Computed values

Formula; Symmetry; System; Functional; Result
Ta₄RhAu₃; I4/mmm; -; DFT-HSE06; density of states within about 0.2 eV of the Fermi level 0.377 states/eV per atom
CaCo₂Ge₂; I4/mmm; -; WC; density of states within about 0.2 eV of the Fermi level 0.457 states/eV per atom
Pt₄Hg; R-3m; -; WC; density of states within about 0.2 eV of the Fermi level 1.355 states/eV per atom
TaPdS₂; P-6m2; -; LDA+SOC; "density of states within about 0.2 eV of the Fermi level 0.471 states/eV per atom; mean Fermi velocity 3.761 10⁵ m/s"
Ti₃Te₅Se; R3; -; r2SCAN+rVV10; density of states within about 0.2 eV of the Fermi level 0.420 states/eV per atom
ordered W₀.₅Mo₀.₅Ge₀.₅Si₁.₅; Amm2; -; DFT-r2SCAN; "density of states within about 0.2 eV of the Fermi level 0.078 states/eV per atom; Drude plasma energy (mean over directions) 2.445 eV; resistivity times mean free path, ρλ (mean over directions) 56.63 10⁻¹⁶ Ω m²"
δ-titanium nitride; -; shear strain of +1.2% between the [001] and [110] directions; r2SCAN-L; "density of states within about 0.2 eV of the Fermi level 0.433 states/eV per atom; mean Fermi velocity 6.819 10⁵ m/s; energy relative to the unstrained cell 0.735 meV/atom; shear stress 2.079 GPa"
CuAl₃; P2/c; -; DFT (LDA); density of states within about 0.2 eV of the Fermi level 0.338 states/eV per atom
manganese (Mn); R-3m; +2% (0001) biaxial strain, out-of-plane dimension fixed; MS-B86bl; "density of states within about 0.2 eV of the Fermi level 1.366 states/eV per atom; mean Fermi velocity 2.772 10⁵ m/s; energy relative to the unstrained cell 14.26 meV/atom; mean in-plane stress, positive in tension 12.92 GPa"
Ir₅Pt; Cmmm; -; DFT-HSE06; density of states within about 0.2 eV of the Fermi level 0.811 states/eV per atom
CaPdAuZn; R3m; -; DFT-r2SCAN; "density of states within about 0.2 eV of the Fermi level 0.340 states/eV per atom; mean Fermi velocity 8.331 10⁵ m/s; Drude plasma energy (mean over directions) 5.905 eV; Drude plasma energy (in the basal plane) 6.512 eV; Drude plasma energy (along c) 4.449 eV; resistivity times mean free path, ρλ (mean over directions) 12.96 10⁻¹⁶ Ω m²"
trigonal barium disilicide; -; -2.4% [0001] uniaxial strain; OFR2; "density of states within about 0.2 eV of the Fermi level 0.352 states/eV per atom; mean Fermi velocity 5.559 10⁵ m/s; energy relative to the unstrained cell 3.838 meV/atom; uniaxial stress, positive in tension -1.609 GPa"
CoW; Pm-3m; constrained to the CoFe lattice; HSE12s; "density of states within about 0.2 eV of the Fermi level 0.454 states/eV per atom; spin polarisation near the Fermi level 11.91 %; largest spin moment on one atom 2.021 μB"
LaScAs; P4/nmm; -; DFT (LDA); density of states within about 0.2 eV of the Fermi level 1.263 states/eV per atom
BaCdCu₂Zn; I-4m2; constrained to the BaCdAu₂Zn lattice; DFT-r2SCAN; density of states within about 0.2 eV of the Fermi level 0.453 states/eV per atom
HfWGa₄; F-43m; -; HSE03; density of states within about 0.2 eV of the Fermi level 0.668 states/eV per atom